Simulation summary

- ZrTiHf4S12, two-dimensional (2D) nanosheet: PET-MAD-S 1.6 (machine-learned potential) mixing enthalpy ΔH_mix with respect to ZrHf2S6 and TiHf2S6 in the same 2D structure 2.508 meV per atom